DFT (r2SCAN) gives a neutral Cu interstitial in HfSn2Pt2S10 [P3m1] (45-atom cell) (remark: doubtful) a total magnetic moment per cell of 0.329 Bohr magnetons and a largest atomic spin magnetic moment of 0.026 Bohr magnetons.
DFT-PBEsol predicts that TaCuPt6 [P4/mmm] has a volume of 14.8 Å^3/atom.